First-principles data

Crystal	Symmetry	Theory	CIE 1976 lightness	CIELAB a*	b* value	C*
tetragonal In5Al	I4/mcm	DFT (r2SCAN)	95	0.00	-1	1
orthorhombic MgHfZnSn	Pmmm	DFT (r2SCAN)	78	0.00	0.00	0.00
SrLaPt10	Pmmm	DFT (r2SCAN)	84	-1	4	5
La2Zn2Sn	P4/mbm	DFT (r2SCAN)	82	-1	6	7
hexagonal YScRh	P-62m	DFT (r2SCAN)	72	1	-6	6
hexagonal Nb4GaC2As	P-6m2	DFT (r2SCAN)	77	-3	1	3
hexagonal MoRhP2	P6_3/mmc	DFT (r2SCAN)	77	-2	0.00	2
orthorhombic CeAsSe	Pnma	DFT (r2SCAN)	70	-4	2	4